First-principles data

## potassium bromate (KBrO3) in R3m
HSE06 hybrid DFT results
calculated Eg (direct): 5.20 eV

## BeSiAs2 in Pmc21
r2SCANh results
calculated Eg (direct): 1.66 eV
ρ: 4.12 g/cm^3

## strontium titanium trioxide (SrTiO3) in R-3c
r2SCAN meta-GGA results
calculated Eg (direct): 2.32 eV
experiment: SrTiO3 (cubic perovskite, Pm-3m): smallest direct gap 3.75 eV

## zinc monoxide (ZnO)
HSE06 hybrid DFT results
calculated Eg (direct): 2.55 eV
experiment: band gap 3.4 eV (wurtzite, 300 K)

## chalcopyrite CdGeP2 in I-42d
HSE06 hybrid DFT results
calculated Eg (direct): 1.75 eV
experiment: band gap 1.8 eV (chalcopyrite, 298 K)

## BaSbO2Cl in Cmcm
HSE06 hybrid DFT results
calculated Eg (direct): 4.04 eV

## Nb3SCl7 in P3m1
HSE06 hybrid DFT results
calculated Eg (direct): 1.73 eV

## Nb2Rb8O9 in P-1
r2SCAN meta-GGA results
calculated Eg (direct): 1.99 eV

## rubidium monouranate (Rb2UO4) in I4/mmm
r2SCAN meta-GGA results
calculated Eg (direct): 2.20 eV

## AgNaO2 in C2/m
HSE06 hybrid DFT results
calculated Eg (direct): 2.66 eV

## Cd2GeS4 in I-42m
HSE06+D3 results
calculated Eg (direct): 3.32 eV
ρ: 4.19 g/cm^3
energy relative to competing phases: 8 meV atom⁻¹

## potassium tin trichloride (KSnCl3) in Pnma
HSE06 hybrid DFT results
calculated Eg (direct): 4.11 eV